First-principles data

Crystal, Space group, Functional, Lowest optical phonon at the zone centre (negative if imaginary) [cm⁻¹], Resistivity from phonons at 300 K (in the basal plane) [μΩ cm], Resistivity from phonons at 300 K (along c) [μΩ cm], Electron-phonon coupling constant λ, Electrons' mean free path at 300 K [nm]
Nb3Mo3Ge2Si, "P-62m, hexagonal", DFT-PBEsol, 114.2, 86.87, 38.73, 0.344, 4.540